Calculated properties

a (100)-oriented Au$_{3}$Ag$_{2}$In$_{2}$ surface (C2/m) (5.9 Å thick film) was studied in DFT-PBEsol, where its work function equals 4.3 eV.

Within TASK, a (0001)-oriented Sc$_{4}$RhNi$_{2}$ surface (R$\bar{3}$m) (14.4 Å thick film) is found to have a work function of 2.1 eV.

Within HSE03+SOC, a (110)-oriented HgTl surface (Pm$\bar{3}$m) (5.3 Å thick film) is found to have a work function of 3.9 eV.

Within hybrid DFT (HSE06), a (110)-oriented Ta$_{8}$Ru surface (I4/mmm) (6.9 Å thick film) is found to have a work function of 5.0 eV.